Calculated properties

Within r²SCAN, a Fe atom occupying a Ru lattice site in orthorhombic RuCuO4 (space group #30) (1 of 4 replaced) (remark: doubtful: the cells may be in different spin or electronic states, so their differences needn't come from the stated change) is found to have a substitutional energy of -0.4 eV.
A Zr atom occupying a Sc lattice site (14-fold site) in orthorhombic Sc5Ge3 (space group #69) (1 of 20 replaced) was studied in r²SCAN, where its substitutional energy equals 0.4 eV.
Pb substituting for In (site 2 of 2) in In3AlAs4 (space group R-3m) (1 in 12) was studied in HSE (remark: doubtful: it includes the strain energy of another functional's geometry), where its substitutional energy equals 0.4 eV.
Within vdW-DF-C09, a Sb atom occupying a Ge lattice site in trigonal Y3Al4Ge2 (space group #157) (1 of 6 replaced) (remark: doubtful: it includes the strain energy of another functional's geometry) is found to have a substitutional energy of 0.4 eV.